First-principles data

RPBE-D3(0) on r²SCAN+rVV10 geometries run on one Ne atom on free-standing graphene with a divacancy whose 4 rim atoms each carry one H (remark: r2SCAN+rVV10 missed its lab check on the few such cases measured; partly strain, at r2SCAN+rVV10's lattice constant) finished: energy relative to the free gas (at the transition state for passing through) = 3.20 eV, barrier to pass through the sheet from its physisorption well = 3.24 eV
r²SCAN+rVV10 run on Si46N32C26H28 model of a-SiCN:H at 21 at% H, reaction Si-H + HCl → Si-Cl + H2 of one molecule with one Si-H bond, at one 1.49 Å bond picked for a low transition state and for a low product, with the attacked Si bonded to 1 H, 2 N and 1 C, and the leaving H to 1 Si, at the transition state (remark: the glass is a bond-switching model) finished: Bader charge of the attacked Si = 2.85 e, Bader charge of the leaving H = -0.35 e, Bader charge of the molecule's Cl = -0.65 e, Bader charge of the transferred H = 0.21 e